Simulation summary

Q: What does r2SCAN+rVV10 give for a top Al atom (originally bonded to 6 F) carrying 1 hfac (the surface has 1 F fewer) on sixfold-coordinated site on the α-AlF3 (01-12) surface (1.92 nm^2 surface supercell)?
A: The Bader charge on Al is 2.66 e, the combined Bader charge of the ligands is -0.85 e, the outward shift of the Al atom is -0.14 angstrom, the minimum bond length of the Al atom to the surface is 1.79 angstrom and the number of surface bonds retained by the Al atom is 5.